First-principles data

r2SCAN+rVV10 predicts that GaMe3 adsorbed on GaN(0001), with H on three in four of the top Ga atoms (undissociated, 0.95 molecules/nm²) (remark: the slab has an unscreened polarization field; at best metastable, as a reacted form is lower in r2SCAN+rVV10; a bond of the surface opens) has a shortest bond from adsorbate C to surface Ga of 2.31 angstrom, a shortest bond from adsorbate Ga to surface H of 1.73 angstrom, a largest change in Ga-C bond length on adsorption of 0.091 angstrom and a largest change in C-H bond length on adsorption of 0.014 angstrom.